{"compound": "trigonal Y₂ScN₃", "space_group": "P-3m1, No. 164", "method": "r2SCAN", "electrons per atom (filled shells, Y 4d)": 1.4, "band centre from the valence band top (filled shells, Y 4d) [eV]": -2.19, "electrons per atom (filled shells, Sc 3d)": 1.3, "band centre from the valence band top (filled shells, Sc 3d) [eV]": -2.09, "electrons per atom (filled shells, N 2p)": 4.2, "band centre from the valence band top (filled shells, N 2p) [eV]": -2.00}